r2SCAN+rVV10 predicts that 119Sn Mössbauer spectroscopy of Ag2BeSnTe4 (I-42m) has an isomer shift against CaSnO3 or SnO2 (Sn) of 2.00 mm/s, a quadrupole splitting (Sn) of -0.31 mm/s, a field gradient Vzz (Sn) of 3.79 ×10²¹ V/m² and a field gradient's asymmetry (Sn) of 0.00.
r2SCAN+rVV10 predicts that 119Sn Mössbauer spectroscopy of La4SnPTe2 (P2/m) has an isomer shift against CaSnO3 or SnO2 (Sn) of 2.00 mm/s, a quadrupole splitting (Sn) of -0.14 mm/s, a field gradient Vzz (Sn) of 1.66 ×10²¹ V/m² and a field gradient's asymmetry (Sn) of 0.34.
r2SCAN meta-GGA gives 119Sn Mössbauer spectroscopy of Pd2PtSn (P4/mmm) an isomer shift against CaSnO3 or SnO2 (Sn) of 1.62 mm/s, a quadrupole splitting (Sn) of -0.04 mm/s, a field gradient Vzz (Sn) of 0.53 ×10²¹ V/m² and a field gradient's asymmetry (Sn) of 0.00.
r2SCAN meta-GGA predicts that the 119Sn Mössbauer spectrum of IrIn2Sn (Cmcm) has an isomer shift against CaSnO3 or SnO2 (Sn) of 2.28 mm/s, a quadrupole splitting (Sn) of -2.39 mm/s, a field gradient Vzz (Sn) of 27.6 ×10²¹ V/m² and a field gradient's asymmetry (Sn) of 0.51.
r2SCAN meta-GGA gives 119Sn Mössbauer spectroscopy of Ca6GaSn2 (P-62m) an isomer shift against CaSnO3 or SnO2 (Sn) of 1.88 mm/s, a quadrupole splitting (Sn) of -1.12 mm/s, a field gradient Vzz (Sn) of 13.6 ×10²¹ V/m² and a field gradient's asymmetry (Sn) of 0.00.
r2SCAN meta-GGA predicts that the 119Sn Mössbauer spectrum of In6Sn (R-3) has an isomer shift against CaSnO3 or SnO2 (Sn) of 2.61 mm/s, a quadrupole splitting (Sn) of 0.42 mm/s, a field gradient Vzz (Sn) of -5.10 ×10²¹ V/m² and a field gradient's asymmetry (Sn) of 0.00.
r2SCAN meta-GGA gives 119Sn Mössbauer spectroscopy of Ti4SnN2Se (P-6m2) an isomer shift against CaSnO3 or SnO2 (Sn) of 2.05 mm/s, a quadrupole splitting (Sn) of 2.36 mm/s, a field gradient Vzz (Sn) of -28.5 ×10²¹ V/m² and a field gradient's asymmetry (Sn) of 0.00.
r2SCAN meta-GGA predicts that the 119Sn Mössbauer spectrum of Sr3Sn2MoO9 (C2/m) has an isomer shift against CaSnO3 or SnO2 (Sn) of -0.02 mm/s, a quadrupole splitting (Sn) of 0.30 mm/s, a field gradient Vzz (Sn) of -3.65 ×10²¹ V/m² and a field gradient's asymmetry (Sn) of 0.12.
r2SCAN+rVV10 predicts that 119Sn Mössbauer spectroscopy of Y4SnSb2 (I-42d) has an isomer shift against CaSnO3 or SnO2 (Sn) of 1.80 mm/s, a quadrupole splitting (Sn) of -0.49 mm/s, a field gradient Vzz (Sn) of 5.86 ×10²¹ V/m² and a field gradient's asymmetry (Sn) of 0.00.
r2SCAN meta-GGA gives 119Sn Mössbauer spectroscopy of Rb2Al2SnSi (P4mm) an isomer shift against CaSnO3 or SnO2 (Sn) of 2.04 mm/s, a quadrupole splitting (Sn) of 0.38 mm/s, a field gradient Vzz (Sn) of -4.59 ×10²¹ V/m² and a field gradient's asymmetry (Sn) of 0.00.
r2SCAN meta-GGA predicts that 119Sn Mössbauer spectroscopy of half-Heusler MgAuSn has an isomer shift against CaSnO3 or SnO2 (Sn) of 1.90 mm/s and a quadrupole splitting (Sn) of 0.00 mm/s.
r2SCAN meta-GGA gives 119Sn Mössbauer spectroscopy of CaAlSn (P63/mmc) an isomer shift against CaSnO3 or SnO2 (Sn) of 1.80 mm/s, a quadrupole splitting (Sn) of 0.53 mm/s, a field gradient Vzz (Sn) of -6.39 ×10²¹ V/m² and a field gradient's asymmetry (Sn) of 0.00.
r2SCAN meta-GGA gives 119Sn Mössbauer spectroscopy of Mg14CrSn (Amm2) an isomer shift against CaSnO3 or SnO2 (Sn) of 2.18 mm/s, a quadrupole splitting (Sn) of -0.32 mm/s, a field gradient Vzz (Sn) of 3.78 ×10²¹ V/m² and a field gradient's asymmetry (Sn) of 0.29.
r2SCAN meta-GGA predicts that 119Sn Mössbauer spectroscopy of Au8Ga2Sn (C2/m) has an isomer shift against CaSnO3 or SnO2 (Sn) of 2.24 mm/s, a quadrupole splitting (Sn) of -1.00 mm/s, a field gradient Vzz (Sn) of 11.6 ×10²¹ V/m² and a field gradient's asymmetry (Sn) of 0.53.
r2SCAN meta-GGA gives the 119Sn Mössbauer spectrum of Hf3Ti4Sn2 (C2/m) an isomer shift against CaSnO3 or SnO2 (Sn) of 1.50 mm/s, a quadrupole splitting (Sn) of -0.32 mm/s, a field gradient Vzz (Sn) of 3.88 ×10²¹ V/m² and a field gradient's asymmetry (Sn) of 0.09.
r2SCAN+rVV10 gives 119Sn Mössbauer spectroscopy of AgGaSnTe4 (I-4) an isomer shift against CaSnO3 or SnO2 (Sn) of 1.92 mm/s, a quadrupole splitting (Sn) of 0.09 mm/s, a field gradient Vzz (Sn) of -1.13 ×10²¹ V/m² and a field gradient's asymmetry (Sn) of 0.00.
r2SCAN meta-GGA gives 119Sn Mössbauer spectroscopy of SrSnV2O8 (C2/c) an isomer shift against CaSnO3 or SnO2 (Sn) of -0.01 mm/s, a quadrupole splitting (Sn) of -0.29 mm/s, a field gradient Vzz (Sn) of 3.30 ×10²¹ V/m² and a field gradient's asymmetry (Sn) of 0.64.
r2SCAN meta-GGA predicts that the 119Sn Mössbauer spectrum of SrAl2Sn2 (I4/mmm) has an isomer shift against CaSnO3 or SnO2 (Sn) of 2.26 mm/s, a quadrupole splitting (Sn) of 1.22 mm/s, a field gradient Vzz (Sn) of -14.7 ×10²¹ V/m² and a field gradient's asymmetry (Sn) of 0.00.
r2SCAN+rVV10 predicts that the 119Sn Mössbauer spectrum of Sc6Sn2BiTe3 (C2/m) has an isomer shift against CaSnO3 or SnO2 (Sn) of 1.90 mm/s, a quadrupole splitting (Sn) of 0.05 mm/s, a field gradient Vzz (Sn) of -0.58 ×10²¹ V/m² and a field gradient's asymmetry (Sn) of 0.26.
r2SCAN meta-GGA predicts that the 119Sn Mössbauer spectrum of Mg2AgSn (P21/m) has an isomer shift against CaSnO3 or SnO2 (Sn) of 2.06 mm/s, a quadrupole splitting (Sn) of -1.02 mm/s, a field gradient Vzz (Sn) of 12.0 ×10²¹ V/m² and a field gradient's asymmetry (Sn) of 0.43.
r2SCAN+rVV10 gives 119Sn Mössbauer spectroscopy of BaSnS2 (P21/c) an isomer shift against CaSnO3 or SnO2 (Sn) of 2.86 mm/s, a quadrupole splitting (Sn) of 1.57 mm/s, a field gradient Vzz (Sn) of -18.6 ×10²¹ V/m² and a field gradient's asymmetry (Sn) of 0.32.
r2SCAN meta-GGA gives 119Sn Mössbauer spectroscopy of Np2SnF11 (Ibam) an isomer shift against CaSnO3 or SnO2 (Sn) of -0.45 mm/s, a quadrupole splitting (Sn) of -0.47 mm/s, a field gradient Vzz (Sn) of 5.62 ×10²¹ V/m² and a field gradient's asymmetry (Sn) of 0.02.
r2SCAN+rVV10 gives 119Sn Mössbauer spectroscopy of RbAgSnCl6 (P-31c) an isomer shift against CaSnO3 or SnO2 (Sn) of 0.69 mm/s, a quadrupole splitting (Sn) of 0.03 mm/s, a field gradient Vzz (Sn) of -0.34 ×10²¹ V/m² and a field gradient's asymmetry (Sn) of 0.00.
r2SCAN meta-GGA predicts that 119Sn Mössbauer spectroscopy of CsNaSnF6 (Pbcn) has an isomer shift against CaSnO3 or SnO2 (Sn) of -0.28 mm/s, a quadrupole splitting (Sn) of -0.21 mm/s, a field gradient Vzz (Sn) of 2.47 ×10²¹ V/m² and a field gradient's asymmetry (Sn) of 0.57.
r2SCAN meta-GGA gives 119Sn Mössbauer spectroscopy of AgSnF5 (C2/c) an isomer shift against CaSnO3 or SnO2 (Sn) of -0.18 mm/s, a quadrupole splitting (Sn) of -1.62 mm/s, a field gradient Vzz (Sn) of 19.4 ×10²¹ V/m² and a field gradient's asymmetry (Sn) of 0.16.
r2SCAN+rVV10 gives 119Sn Mössbauer spectroscopy of RbNa2Sn2I7 (Imm2) an isomer shift against CaSnO3 or SnO2 (Sn) of 3.85 mm/s, a quadrupole splitting (Sn) of -0.11 mm/s, a field gradient Vzz (Sn) of 1.37 ×10²¹ V/m² and a field gradient's asymmetry (Sn) of 0.26.
r2SCAN meta-GGA predicts that the 119Sn Mössbauer spectrum of BaEuSn (Pnma) has an isomer shift against CaSnO3 or SnO2 (Sn) of 1.85 mm/s, a quadrupole splitting (Sn) of 0.16 mm/s, a field gradient Vzz (Sn) of -1.76 ×10²¹ V/m² and a field gradient's asymmetry (Sn) of 0.88.
r2SCAN meta-GGA gives 119Sn Mössbauer spectroscopy of ThMgSn (I4/mmm) an isomer shift against CaSnO3 or SnO2 (Sn) of 1.82 mm/s, a quadrupole splitting (Sn) of -0.45 mm/s, a field gradient Vzz (Sn) of 5.40 ×10²¹ V/m² and a field gradient's asymmetry (Sn) of 0.00.
r2SCAN+rVV10 gives 119Sn Mössbauer spectroscopy of SrSn3Cl8 (Pm-3m) an isomer shift against CaSnO3 or SnO2 (Sn) of 4.42 mm/s, a quadrupole splitting (Sn) of 0.01 mm/s, a field gradient Vzz (Sn) of -0.173 ×10²¹ V/m² and a field gradient's asymmetry (Sn) of 0.00.
r2SCAN+rVV10 predicts that 119Sn Mössbauer spectroscopy of Sr2SnSe2S2 (P21/m) has an isomer shift against CaSnO3 or SnO2 (Sn) of 1.34 mm/s, a quadrupole splitting (Sn) of -0.29 mm/s, a field gradient Vzz (Sn) of 3.14 ×10²¹ V/m² and a field gradient's asymmetry (Sn) of 0.91.
r2SCAN meta-GGA gives 119Sn Mössbauer spectroscopy of Mg5Au6Sn (Cmmm) an isomer shift against CaSnO3 or SnO2 (Sn) of 2.05 mm/s, a quadrupole splitting (Sn) of -0.21 mm/s, a field gradient Vzz (Sn) of 2.32 ×10²¹ V/m² and a field gradient's asymmetry (Sn) of 0.80.
r2SCAN meta-GGA predicts that 119Sn Mössbauer spectroscopy of YSnGe2 (P4/mmm) has an isomer shift against CaSnO3 or SnO2 (Sn) of 2.28 mm/s, a quadrupole splitting (Sn) of -0.88 mm/s, a field gradient Vzz (Sn) of 10.6 ×10²¹ V/m² and a field gradient's asymmetry (Sn) of 0.00.